Simulation summary

AgAlO2 [P63/mmc] / AMSET (on r2SCAN's bands) / electron mobility (μ$_e$) in the PD 75.9 cm²/Vs / mobility μ$_p$ of holes in the photodiode material 6.2 cm²/Vs
BaSb2O6 [P-31m] / Boltzmann equation in r2SCAN / coherence fraction κ$_C$/(κ$_P$ + κ$_C$) at 300 K from r2SCAN BTE calculations 2.26 % / lattice thermal conductivity anisotropy κ$_{max}$/κ$_{min}$ at 300 K (r2SCAN) 2.61 / smallest principal value of the lattice thermal conductivity tensor at 300 K calculated with the r²SCAN functional 4.03 W m⁻¹ K⁻¹ / average frequency-normalised phonon broadening at 300 K at the r2SCAN level 0.9 % / r2SCAN BTE lattice thermal conductivity at 300 K, averaged over x, y and z 8.37 W m⁻¹ K⁻¹
cubic calcium cobalt silicide Ca$_3$Co$_4$Si$_4$ [I$\bar{4}$3m, No. 217] / DFT-r2SCAN / average volume per atom 16.2 Å³/atom
monoclinic dysprosium magnesium rhenium oxide Dy$_2$MgReO$_6$ [P2$_1$/c, No. 14], temperature: 300 / Boltzmann equation in PET-OMat, on a structure that the potential relaxed and DFT didn't (remark: without scattering by spins) / mean lattice thermal conductivity κ$_L$ at 300 K (BTE, machine learning potential) 2.99 W m⁻¹ K⁻¹ / MLIP-BTE lattice thermal conductivity κ$_L$ in the best-conducting direction at 300 K 3.37 W m⁻¹ K⁻¹ / κ$_L$ along the lowest-κ direction at 300 K (MLIP, BTE) 2.72 W m⁻¹ K⁻¹ / direction-averaged LTC in the isotopically pure limit at 300 K (MLP-based phonon BTE) 3.00 W m⁻¹ K⁻¹ / phonon thermal conductivity along a at 300 K from the BTE with MLIP force constants 2.88 W m⁻¹ K⁻¹ / κ$_{lat}$ along the b axis at 300 K from the phonon Boltzmann equation with a machine-learned potential 3.37 W m⁻¹ K⁻¹
K2NiF4-type dicalcium silicate / DD-RSH-CAM / calculated band-gap energy 7.93 eV
tetragonal bismuth oxyiodide [P4/nmm, No. 129] / rev-vdW-DF2 / density 7.85 g/cm3 / energy above the convex hull of competing phases -54 meV atom⁻¹ [observed: density 7.92 g/cm³ (tetragonal, 298 K)]
SnFeMg₃₀O₃₂ [P4/mmm, tetragonal] / Boltzmann equation in r2SCAN+U / mean relative phonon linewidth at 300 K (r2SCAN+U) 1.4 %
tetragonal AgCuCdSiSe$_4$ [I$\bar{4}$, No. 82], temperature: 600, bands: hse06, carriers: electrons, doping: 19 / AMSET without the carriers' screening of phonons (r2SCAN's bands fitted to HSE06's, with spin-orbit coupling) / n-type Seebeck coefficient S (10¹⁹ cm⁻³, 600 K, AMSET) -159 μV K⁻¹